Simulation summary

compound	symmetry	case	method	remark	result
NaMo3Se3	No. 176	-	r2SCAN+rVV10	-	heat of formation -0.7 eV/atom
ScGeSe3(0001) surface	No. 148	-	r2SCAN+rVV10	-	surface energy 0.1 J m⁻²
Ac2Mg2O5	Ima2	-	r2SCAN+U	-	G 64 GPa; elastic modulus (E) 164 GPa
Al3NbO4(PO4)2	C2221	-	r²SCAN	-	ρ 2.30 g/cm3; decomposition energy ΔEd (compound minus competing phases) 51 meV atom⁻¹; cohesive energy per atom 6.11 eV/atom
Cs3Al11O18	No. 164	-	r2SCAN+rVV10	-	heat of formation -3.1 eV/atom
Ag3ZnO4	R-3m	(0001) surface	r2SCAN+rVV10	a learned potential puts a cut that couldn't be used 0.27 J/m² lower	IE (semilocal DFT) 5.77 eV; χ (semilocal DFT) 5.65 eV
ScHf4C5	No. 87	-	r²SCAN	-	G 164 GPa; elastic modulus (E) 396 GPa
LaRuOsSi2	No. 119	-	r²SCAN	-	heat of formation -0.9 eV/atom
CsAsS3	No. 12	-	r2SCAN+rVV10	-	mean specific surface energy of the Wulff polyhedron 0.17 J m⁻²; dominant facet family's share of the equilibrium crystal shape (ECS) area 38 %; Wulff shape flatness 1.23; elongation of the Wulff shape 1.06; formation energy E_f of 5 nm NPs -0.617 eV/atom
Nb5Si3	No. 140	-	r²SCAN	-	net magnetic moment μ 0.0 μB per atom
Ba2GeSe3	No. 144	-	r²SCAN	-	G 15 GPa; elastic modulus (E) 39 GPa
CuHgZnScTe4(1 0 0) surface	No. 82	-	r²SCAN	-	surface energy 0.3 J m⁻²
RbW3Te3	No. 176	-	r2SCAN+rVV10	-	heat of formation -0.4 eV/atom
(As2H4)(H2S)6(As4S4)4	No. 2	-	HSE	-	calculated band gap Eg 2.8 eV
TlLa15O24	No. 148	-	r²SCAN	-	ρ 6.10 g/cm3; decomposition energy ΔEd (compound minus competing phases) 20 meV atom⁻¹; cohesive energy per atom 6.71 eV/atom
Sr9Ir5O24	No. 167	-	r²SCAN	-	bulk modulus 85 GPa